Computed values

formula & symmetry & functional & result \\
\hline
monoclinic LaPb2TaO6 & #12 & MACE-MPA-0 (machine-learned potential) & frequency of the lowest Γ-point optical mode (negative values denote imaginary frequencies) -47.25 cm^-1 \\
tetragonal Gd2PtCd2In6 & #123 & PBE+U & net spin moment 0.00 μ_B/atom \\